Calculated properties

With RPBE//r²SCAN+rVV10, we obtain for the etch step (*O)3SiCl + HF(g) + HF(g) → (*O)2SiClF + *OH + HF(g) (HF breaking the Si-O back bond, with a second HF as the proton's relay) on α-cristobalite SiO2(101) with 4.9 Cl per nm² (1.63 nm² cell) (remark: not checked against measurements) a co-adsorption energy of both molecules before reaction (negative if bound) of 0.00 eV, a reaction energy (from the separated reactants to the separated products) of 1.19 eV, a reaction energy (from the separated reactants to the separated products, at the best site found) of 0.08 eV and a reaction energy (from the separated reactants to the adsorbed products, before desorption) of 1.28 eV.